Crystal  Space group  Functional  Lattice constant a [Å]  Lattice constant b [Å]  Lattice constant c [Å]
YPd3Au4  C2/m  DFT (r2SCAN)  5.869  5.869  8.626